DFT results

When CHCCHCO adsorbed on Ru(10-11) is calculated with detailed balance with unit sticking on optB88-vdW//rev-vdW-DF2 (remark: the same calculation in rev-vdW-DF2 missed its lab check on binding energies), the log10 of the desorption rate constant in s⁻¹ at 200 °C is -32.2, the log10 of the desorption rate constant in s⁻¹ at 300 °C is -23.1 and the log10 of the desorption rate constant in s⁻¹ at 400 °C is -16.7. When HI on Si-terminated Mo3Si(110) is calculated with detailed balance with unit sticking on rev-vdW-DF2 (remark: this method missed its lab check on binding energies; some starts fell apart, so it may be short-lived), the log10 of the desorption rate constant in s⁻¹ at 200 °C is 9.6, the log10 of the desorption rate constant in s⁻¹ at 300 °C is 10.4 and the log10 of the desorption rate constant in s⁻¹ at 400 °C is 11.0.